Computed values

[LAK on r²SCAN geometries] amorphous InGaZnO_x (In/Ga/Zn molar ratio 1/1/4), O atom (bonded to 1 Ga and 3 Zn; 3.09 Å from the defect) at an O vacancy holding two H (charge +2; as one H on metal and a hydroxyl; the missing O was bonded to 1 In, 1 Ga and 2 Zn; nearest metals Ga at 1.9 Å, Zn at 2.0 Å, In at 2.6 Å, Ga at 3.3 Å and Zn at 3.5 Å) (remark: such values missed their lab check; a learned potential made the glass; the structure isn't a minimum in HSE06): quadrupole coupling C_Q of ¹⁷O = 2.89 MHz
[LC-ωPBE-D3(BJ)/SMD//B3LYP-D4] Si–C bond scission in Si(OH)3-CH3, a molecular model of low-k organosilicate glass, via acidic hydrolysis with H3O⁺ in water, explicit solvation by 6 further H2O, 1 mol dm⁻³ etchant, direct mechanism involving no adduct, as an alternative to the lowest route found (remark: this method missed its lab check; probably too high, as the hydronium must stay beside the bond): Gibbs energy barrier at 25 °C (largest rise from the reactants or any minimum reached first) = 179.3 kJ/mol
[r²SCAN+rVV10] HfO2(-111) (monoclinic, hydroxylated, terminal OH 2.3/nm², bridging OH 2.3/nm²), band of the symmetric Hf-O stretch of OH bonded to two Hf (mixed with the bend of OH bonded to two Hf; one mode per cell) at the reacting site after the step OH* + MeSO3H → O3SMe* + H2O, cell area 1.3 nm² (remark: the product may have lower forms; less sure, as it couples to atoms that were held): share of the named motion in the band = 60 %
[r²SCAN+rVV10] an SnS-type monolayer of SiGeSe2 (Si and Se above, Ge and Se below), in a form with no polar shift, on the polar form's lattice (remark: not checked against measurements; the gap closes away from the polar form, so it's sensitive to the k-mesh): energy relative to the polar form = 890.49 meV per 4-atom cell
[ωB97X-D3(BJ)] the gas-phase ligand exchange PtF6 + In(CH3)3 → Pt(CH3)F5 + In(CH3)2F: transition-state entropy at 298 K and 1 bar (relative to the separated reactants, triplet path, step 2 of 2) = -142.5 J/(mol K), zero-point contribution to the transition-state enthalpy (relative to the separated reactants, triplet path, step 2 of 2) = -10.2 kJ/mol
[spin-polarized r²SCAN+rVV10 on geometries relaxed without spin] shorted metal-ferroelectric-metal structure of Pca2_1 Hf0.5Zr0.5O2(001) with O-terminated IrO2(100) as top and bottom electrodes, 8 cation planes thick, ordered alloy, rutile IrO2 strained to fit the film, abrupt single-domain model, polarization counted from cubic fluorite, with 1/2 O removed for each outermost cation at its top interface (remark: not checked against measurements; an electrode reconstructed): energy difference between the polarities (polarized up minus down) = 0.26 J/m²
[r²SCAN+rVV10] Q³ α-cristobalite SiO2(101) surface (4.9 SiOH nm⁻²), loss peak (mostly the O-H stretch of hydrogen-bonded OH bonded to Si; the higher in wavenumber of 2 such) in the infrared difference spectrum (after less before, reacting groups only, field normal to the surface, 20 cm-1 line width) of the step Ge-O-H* + HfCl4 → Ge-O-HfCl3* + HCl (earlier: GeCl4 binds at O-H and loses Cl as HCl, then H2O replaces the grafted group's Cl with OH, releasing HCl (three times)), cell area 1.6 nm² (remark: not checked against measurements; the product may have lower forms): infrared intensity lost (per cell, as that of one line of the same height) = 160 km/mol
[DD-PBE0] interstitial H in non-crystalline In-Si oxide of metal ratio In:Si = 14:1, 152-atom model no. 5 (remark: a learned potential made the glass; not checked against measurements): transition level below conduction band (+1/-1, between each charge's most stable site, counting only the hydride at -1) = -1.17 eV, transition level below conduction band (+1/-1, between each charge's most stable site) = -0.77 eV